| Compound | Method | Distance to the closest C atom at the energetically most favorable site [Å] | Perpendicular height over the clean surface's highest atom, in the most favorable site [Å] | Atoms-in-molecules (AIM) charge at the lowest-energy site [e] | Absolute Hirshfeld spin moment of the adatom at its most stable site [μ_B] |
|---|---|---|---|---|---|
| single Ru adatom on graphene under 3% of biaxial tension | r2SCAN+rVV10 | 2.24 | 1.67 | 0.50 | 1.72 |